DFT results

AgCu(BF4)2 (P-3m1) by r²SCAN => electron effective mass m<sub>n</sub>* (density of states) 0.69 mₑ, N<sub>C</sub> (300 K) 1.4e+19 cm⁻³, energy separation between the two lowest conduction bands 2.32 eV, valence-band separation E<sub>v1</sub> − E<sub>v2</sub> 0.00 eV
C<sub>5</sub>H<sub>5</sub>O<sub>2</sub>N<sub>3</sub> (#11) by r2SCAN+rVV10 => electron effective mass m<sub>n</sub>* (density of states) 2.4 mₑ, N<sub>C</sub> (300 K) 9.2e+19 cm⁻³, energy separation between the two lowest conduction bands 0.03 eV, hole effective mass 3.5 mₑ, valence-band density-of-states effective mass 3.7 mₑ, VB effective density of states at room temperature 1.8e+20 cm⁻³
tetragonal ordered Rb₀.₅Na₀.₅MgSb (#99) by r2SCAN+rVV10 => electron effective mass m<sub>n</sub>* (density of states) 0.22 mₑ, N<sub>C</sub> (300 K) 2.6e+18 cm⁻³, energy separation between the two lowest conduction bands 0.46 eV, hole effective mass 0.59 mₑ, valence-band density-of-states effective mass 3.7 mₑ, VB effective density of states at room temperature 1.8e+20 cm⁻³
O<sub>12</sub>OsSc<sub>6</sub> (#148) by r²SCAN => electron effective mass m<sub>n</sub>* (density of states) 3.5 mₑ, N<sub>C</sub> (300 K) 1.7e+20 cm⁻³, CB1–CB2 separation within the CBM spin channel 0.59 eV, hole effective mass 33 mₑ, valence-band density-of-states effective mass 17 mₑ, VB effective density of states at room temperature 1.8e+21 cm⁻³
Cd<sub>2</sub>Cl<sub>9</sub>MnRb<sub>3</sub> (#164) by r2SCAN+U+rVV10 => electron effective mass m<sub>n</sub>* (density of states) 0.32 mₑ, N<sub>C</sub> (300 K) 4.5e+18 cm⁻³, CB1–CB2 separation within the CBM spin channel 1.44 eV, hole effective mass 0.80 mₑ, valence-band density-of-states effective mass 1.7 mₑ, VB effective density of states at room temperature 5.4e+19 cm⁻³
Ba3CaLa2Cu6O13 (Cm) by r²SCAN => electron effective mass m<sub>n</sub>* (density of states) 1.3 mₑ, N<sub>C</sub> (300 K) 3.7e+19 cm⁻³, CB1–CB2 separation within the CBM spin channel 0.08 eV, hole effective mass 0.55 mₑ, valence-band density-of-states effective mass 1.6 mₑ, VB effective density of states at room temperature 5.3e+19 cm⁻³
AlGaNa<sub>2</sub>O<sub>4</sub> (#82) by r²SCAN => electron effective mass m<sub>n</sub>* (density of states) 0.40 mₑ, N<sub>C</sub> (300 K) 6.4e+18 cm⁻³, energy separation between the two lowest conduction bands 4.09 eV, hole effective mass 4.2 mₑ, valence-band density-of-states effective mass 11 mₑ, VB effective density of states at room temperature 9.3e+20 cm⁻³
CsPo<sub>2</sub>U (#194) by r2SCAN+rVV10 => electron effective mass m<sub>n</sub>* (density of states) 0.65 mₑ, N<sub>C</sub> (300 K) 1.3e+19 cm⁻³, CB1–CB2 separation within the CBM spin channel 0.16 eV, separation between the spin-up and spin-down conduction band minima 0.42 eV, hole effective mass 2.3 mₑ, valence-band density-of-states effective mass 4.6 mₑ
F<sub>6</sub>KPdRb<sub>2</sub> (#87) by r²SCAN => electron effective mass m<sub>n</sub>* (density of states) 30 mₑ, N<sub>C</sub> (300 K) 4.1e+21 cm⁻³, CB1–CB2 separation within the CBM spin channel 0.43 eV, valence-band density-of-states effective mass 25 mₑ, VB effective density of states at room temperature 3.2e+21 cm⁻³, splitting between the top valence band and the next same-spin band 1.11 eV
cubic barium gadolinium iron oxide (Ba₂GdFeO₆) (Fm-3m, no. 225) by r2SCAN+U => electron effective mass m<sub>n</sub>* (density of states) 1.1 mₑ, N<sub>C</sub> (300 K) 2.9e+19 cm⁻³, CB1–CB2 separation within the CBM spin channel 0.09 eV, hole effective mass 2.5 mₑ, valence-band density-of-states effective mass 4.9 mₑ, VB effective density of states at room temperature 2.7e+20 cm⁻³
FrCuPuTe3 (Cmcm) by r2SCAN+rVV10 => electron effective mass m<sub>n</sub>* (density of states) 13 mₑ, N<sub>C</sub> (300 K) 1.2e+21 cm⁻³, CB1–CB2 separation within the CBM spin channel 0.00 eV, hole effective mass 2.8 mₑ, valence-band density-of-states effective mass 3.8 mₑ, VB effective density of states at room temperature 1.9e+20 cm⁻³
CaCl<sub>6</sub>Li<sub>2</sub>Mg (#146) by r²SCAN => electron effective mass m<sub>n</sub>* (density of states) 3.5 mₑ, N<sub>C</sub> (300 K) 1.6e+20 cm⁻³, energy separation between the two lowest conduction bands 0.26 eV, hole effective mass 3.9 mₑ, valence-band density-of-states effective mass 4.9 mₑ, VB effective density of states at room temperature 2.7e+20 cm⁻³
Cs<sub>2</sub>HoLuS<sub>4</sub> (#164) by r2SCAN+rVV10 => electron effective mass m<sub>n</sub>* (density of states) 1.1 mₑ, N<sub>C</sub> (300 K) 3e+19 cm⁻³, energy separation between the two lowest conduction bands 0.38 eV, hole effective mass 1.1 mₑ, valence-band density-of-states effective mass 2.5 mₑ, VB effective density of states at room temperature 1e+20 cm⁻³
C<sub>13</sub>H<sub>20</sub>O<sub>3</sub> (#2) by r2SCAN+rVV10 => electron effective mass m<sub>n</sub>* (density of states) 9.0 mₑ, N<sub>C</sub> (300 K) 6.7e+20 cm⁻³, energy separation between the two lowest conduction bands 0.03 eV, hole effective mass 6.5 mₑ, valence-band density-of-states effective mass 6.2 mₑ, VB effective density of states at room temperature 3.9e+20 cm⁻³
AmClI (#62) by r2SCAN+rVV10 => electron effective mass m<sub>n</sub>* (density of states) 0.32 mₑ, N<sub>C</sub> (300 K) 4.5e+18 cm⁻³, CB1–CB2 separation within the CBM spin channel 0.65 eV, separation between the spin-up and spin-down conduction band minima 0.42 eV, hole effective mass 41 mₑ, valence-band density-of-states effective mass 19 mₑ
Gd2W3O12 (C2/c) by r²SCAN => electron effective mass m<sub>n</sub>* (density of states) 1.4 mₑ, N<sub>C</sub> (300 K) 4.2e+19 cm⁻³, CB1–CB2 separation within the CBM spin channel 0.06 eV, separation between the spin-up and spin-down conduction band minima 0.10 eV, hole effective mass 6.2 mₑ, valence-band density-of-states effective mass 7.3 mₑ
Cu<sub>4</sub>MnS<sub>7</sub>Si<sub>2</sub> (#5) by r²SCAN => electron effective mass m<sub>n</sub>* (density of states) 6.6 mₑ, N<sub>C</sub> (300 K) 4.2e+20 cm⁻³, CB1–CB2 separation within the CBM spin channel 0.11 eV, hole effective mass 1.4 mₑ, valence-band density-of-states effective mass 3.3 mₑ, VB effective density of states at room temperature 1.5e+20 cm⁻³
CeRbSe<sub>3</sub>Zn (#63) by r2SCAN+rVV10 => electron effective mass m<sub>n</sub>* (density of states) 11 mₑ, N<sub>C</sub> (300 K) 8.6e+20 cm⁻³, CB1–CB2 separation within the CBM spin channel 0.00 eV, separation between the spin-up and spin-down conduction band minima 0.12 eV, valence-band density-of-states effective mass 18 mₑ, VB effective density of states at room temperature 1.9e+21 cm⁻³
K<sub>3</sub>O<sub>6</sub>Pm<sub>2</sub>Sm (#12) by r²SCAN => electron effective mass m<sub>n</sub>* (density of states) 1.5 mₑ, N<sub>C</sub> (300 K) 4.8e+19 cm⁻³, energy separation between the two lowest conduction bands 0.71 eV, hole effective mass 2.7 mₑ, valence-band density-of-states effective mass 5.1 mₑ, VB effective density of states at room temperature 2.9e+20 cm⁻³
AlVO4 (Cmcm) by r²SCAN => electron effective mass m<sub>n</sub>* (density of states) 9.3 mₑ, N<sub>C</sub> (300 K) 7.1e+20 cm⁻³, energy separation between the two lowest conduction bands 0.00 eV, hole effective mass 2.1 mₑ, valence-band density-of-states effective mass 2.2 mₑ, VB effective density of states at room temperature 7.9e+19 cm⁻³
F<sub>5</sub>KNbORb<sub>2</sub> (#107) by r²SCAN => electron effective mass m<sub>n</sub>* (density of states) 9.7 mₑ, N<sub>C</sub> (300 K) 7.6e+20 cm⁻³, CB1–CB2 separation within the CBM spin channel 0.00 eV, separation between the spin-up and spin-down conduction band minima 0.09 eV, hole effective mass 26 mₑ, valence-band density-of-states effective mass 14 mₑ
Na2Ag2CaBr6 (C2/m) by r2SCAN+rVV10 => electron effective mass m<sub>n</sub>* (density of states) 0.32 mₑ, N<sub>C</sub> (300 K) 4.5e+18 cm⁻³, energy separation between the two lowest conduction bands 1.85 eV, hole effective mass 2.8 mₑ, valence-band density-of-states effective mass 5.9 mₑ, VB effective density of states at room temperature 3.6e+20 cm⁻³
AgCa<sub>2</sub>Te<sub>4</sub>Y (#10) by r2SCAN+rVV10 => electron effective mass m<sub>n</sub>* (density of states) 0.79 mₑ, N<sub>C</sub> (300 K) 1.8e+19 cm⁻³, energy separation between the two lowest conduction bands 1.30 eV, hole effective mass 0.55 mₑ, valence-band density-of-states effective mass 0.89 mₑ, VB effective density of states at room temperature 2.1e+19 cm⁻³
CdF<sub>9</sub>Mn<sub>2</sub>Tl<sub>3</sub> (#164) by r2SCAN+U => electron effective mass m<sub>n</sub>* (density of states) 1.3 mₑ, N<sub>C</sub> (300 K) 3.5e+19 cm⁻³, CB1–CB2 separation within the CBM spin channel 0.88 eV, hole effective mass 21 mₑ, valence-band density-of-states effective mass 31 mₑ, VB effective density of states at room temperature 4.4e+21 cm⁻³